compound; space group; case; theory; remark; result
β-MgMoO4; -; Mg vacancy (V_Mg), Wyckoff site 4g, x = 0, y = 0.18, z = 0; HSE06 hybrid DFT; further charges may be stable; "(3+/2+) CTL above the VBM 0.62 eV; (3+/2+) CTL below the CBM 4.58 eV; (2+/0) CTL above the VBM 1.17 eV; (2+/0) CTL below the CBM 4.02 eV; (0/2-) CTL above the VBM 1.87 eV; (0/2-) CTL below the CBM 3.33 eV"
monoclinic InGaZnO4; P2/m; Mg-N pair (Mg_Zn–N_O), ordered alloy structure; PBE0; -; (0/1-) CTL above the VBM 2.43 eV
cubic BAs; F-43m; Si-vacancy pair (Si_As–V_As); HSE06 hybrid DFT; "Si_As–v_As(+1) can rearrange into a lower defect; Si_As–v_As(0) can rearrange into a lower defect; at or just beyond a band edge in HSE06"; "(1+/0) CTL above the VBM -0.10 eV; (1+/0) CTL below the CBM 1.92 eV"
zircon-type HfSiO4; -; N-Si pair (N_O–Si_Hf); HSE06 hybrid DFT; -; "(3+/1+) CTL above the VBM 1.98 eV; (3+/1+) CTL below the CBM 5.26 eV; (1+/0) CTL above the VBM 2.45 eV; (1+/0) CTL below the CBM 4.79 eV; (0/1-) CTL above the VBM 2.50 eV; (0/1-) CTL below the CBM 4.74 eV"
monoclinic Ba2LaBiO6; C2/m; Ba-site K (K_Ba); HSE06 hybrid DFT; -; "(2+/1+) CTL above the VBM 0.66 eV; (2+/1+) CTL below the CBM 2.84 eV; (1+/1-) CTL above the VBM 0.88 eV; (1+/1-) CTL below the CBM 2.62 eV"
tetragonal Ag2CdSiTe4; I-42m; Cd vacancy (V_Cd); r²SCAN+rVV10 with HSE06 band edges; further charges may be stable; "(1-/2-) CTL above the VBM 0.22 eV; (1-/2-) CTL below the CBM 0.89 eV"
hexagonal KNbS2; P63/mmc; S vacancy (V_S); DD-RSH-CAM; -; "(0/1-) CTL above the VBM 1.03 eV; (0/1-) CTL below the CBM 0.34 eV"
BN; F-43m; O on N's site next to Si on B's site; r2SCAN meta-GGA; -; (2+/0) CTL above the VBM 3.40 eV